Q: What does r2SCAN+rVV10 with HSE06 band edges give for a CuZn(110) coating on BaO-terminated cubic perovskite-structured BaTiO3(001)?
A: The Ec − EF at the interface is 1.36 eV.

Task: estimate the r2SCAN with HSE06 band edges result for YB2/4H-SiC(0001) (remark: this method failed its lab check).
Answer: Ec − EF at the interface 1.40 eV and EF − Ev at the interface 1.73 eV